RPBE//rev-vdW-DF2 gives the elementary step IrO(acac)* → IrO* + acac* over the Ir(111) slab (acac: acetylacetonate) (remark: this method puts whole depositions too far uphill) a reaction energy E_rxn, non-interacting separate adsorbates of -0.21 eV.

LDA on r²SCAN+rVV10 geometries gives a free-standing (111) film of 5 cation layers cut from polar orthorhombic (Pca21) ZrO2 (polar axis c, at +3% biaxial strain, with 1 × (OH⁻ added on the positive face and H⁺ added on the negative face) per 49 Å² cell) (remark: not checked against measurements) a surface energy γ (mean of both faces, relative to the equally strained crystal and free H2O at 0 K) of 1.2 J/m2, an energy relative to the bulk monoclinic (P21/c) phase without strain and free H2O at 0 K of 503.4 meV per cation, an energy of the equally strained parent crystal relative to the unstrained bulk monoclinic (P21/c) phase of 137.1 meV per cation and a total-energy change per pair of compensating surface charges, relative to the bare film, with H2O consumed (negative if favored) of -1.630 eV.

PBE0-D3(BJ)//ωB97X-D3(BJ) gives the gas-phase dissociative electron attachment e⁻ + Nb(NtBu)Br3 → Nb(NtBu)Br2 + Br⁻ (remark: not checked against measurements) a thermochemical reaction threshold ΔE(0 K) of 0.67 eV.

ωB97M-V//r²SCAN+rVV10 gives the reaction Zn(NH3)* + 2 F* → Zn vacancy + ZnF2(NH3)(g) at a top Zn atom (originally bonded to 5 F) on ZnF2(110) (1.65 nm² cell) (remark: not checked against measurements) an energy cost of releasing the etch product from the surface into the gas phase of 4.47 eV.

DFT-PBEsol gives Hf0.5Zr0.5O2:Y,Ce (P21/c monoclinic), Y on 6.25% and Ce on 3.12% of cation sites, compensating vacancies on 1.56% of O sites (cell and ions relaxed to zero stress, single Zr15Hf14Y2CeO63 SQS cell) (remark: not checked against measurements) a tr(ε_∞)/3 of 5.11.

rev-vdW-DF2 predicts that the loss of one H atom from adsorbed CH2C(CH)OH to the Rh(111) surface, leaving CH2C(CH)O* and H* (remark: not checked against measurements) has a reaction energy E_rxn, non-interacting separate adsorbates of 0.13 eV.

r²SCAN molecular dynamics predicts that one impact of a neutral 35 eV Ar atom on rearranged form of amorphous SiO2 with F (incident along the normal, aimed at a point 0.1 Å from the middle of the widest gap between the top atoms, on a line that passes 1.84 Å from F 0.5 Å below the top and 1.56 Å from O 1.2 Å below the top, slab at 0 K, depths below the host's highest atom, negative above it) (remark: the total energy wasn't well conserved; one trajectory, not a mean; a learned potential made the glass) has a kinetic energy (KE) of the bombarding particle after 1 fs of 35.02 eV, a kinetic energy (KE) of the bombarding particle after 6 fs of 34.92 eV, a kinetic energy (KE) of the bombarding particle after 11 fs of 34.16 eV, a kinetic energy (KE) of the bombarding particle after 16.1 fs of 31.40 eV, a kinetic energy (KE) of the bombarding particle after 21.6 fs of 27.39 eV and a kinetic energy (KE) of the bombarding particle after 27.3 fs of 26.48 eV.

DFT-r2SCAN gives an O atom (bonded to 4 In; 3.90 Å from the defect) at an O vacancy (charge +2; the missing O was bonded to 4 In; nearest metals In at 2.1 Å, In at 2.2 Å, In at 2.3 Å, In at 2.3 Å and In at 3.4 Å) in In-Zn-O in the amorphous phase (In:Zn at. ratio 5:1) (remark: such values missed their lab check; a learned potential made the glass; includes a lasting rearrangement of the glass) a ¹⁷O NMR quadrupolar coupling parameter C_Q of -1.30 MHz and an asymmetry parameter of the nuclear quadrupole interaction of 0.67.

ωB97X-D3(BJ) gives gaseous TaCl2⁻ (triplet, anion of: tantalum dichloride) (remark: a ground state's spin is unsure) a center-to-ligand Ta-Cl separation of 2.341 Å and a Cl-Ta-Cl bond angle of 180 degrees.

ωB97X-D3(BJ) predicts that gaseous MoO(NH2NH)Cl3 has a permanent dipole moment of 7.60 D.

r²SCAN with semicore states predicts that a Zn atom (bonded to 4 O at 1.92 to 2.06 Å) in amorphous In-Ga-Zn oxide (In:Ga:Zn = 2:1:2) (defect-free, quenched sample 4) (remark: such values missed their lab check; a learned potential made the glass; the sign means little, as η is near 1) has a ⁶⁷Zn NMR quadrupolar coupling parameter C_Q of -12.2 MHz.

HSE06-D3(BJ)//r²SCAN+rVV10 gives the reaction RuO4 → RuO4* (in which the surface's Si-N bond parts) at a full inhibitor layer of trichloro(propyl)silane (bound by Si(nPr)Cl3 + H* → SiC3H7Cl2* + HCl; 2.6 per nm²) on amorphous Si3N4 with 4.3 NH2 and 4.3 NH per nm² (1.16 nm² cell) (remark: not checked against measurements; from a constrained structure, not a true saddle; its edge-sharing tetrahedra may be unusually reactive; its electronic state is in doubt; one patch of a glass that a learned potential made; the slab has a lower form) a TS energy relative to separated reactants of 3.85 eV, an activation energy from the adsorbed state of 4.25 eV and an increase in TS energy caused by the inhibitor, relative to the uninhibited surface, each at its best site of 3.30 eV.